## aminated monoclinic HfO2(001), with 3.8 bridging NH2 and 3.8 bridging OH per nm², band of the bend of OH bonded to two Hf (the highest in wavenumber of 3 such; one mode per cell) at the reacting site after the step N-H* + MoO2Cl2 → N-MoO2Cl* + HCl, 1.1 nm² cell
GGA-PBEsol results
remark: not checked against measurements; the product may have lower forms; rough, from few k-points
IR intensity per cell summed over both in-plane directions: 140 km/mol

## C54 TiSi2(001)/TiN(111) (N-terminated) coincidence interface with S at a substitutional Ti site, one solute atom per 1.38 nm², matched at 7:19 surface cells, rotated by 4.2°, TiN strained by -3.1% and -3.6%, with a the shortest axis and c the longest
RPBE results
remark: not checked against measurements; an idealized interface, with no sites tried inside the TiN; may depend strongly on the coverage; the solute relaxes over 1 Å off that site
energy change on moving the solute from a substitutional site in bulk TiSi2 to the most stable segregation site: -2.07 eV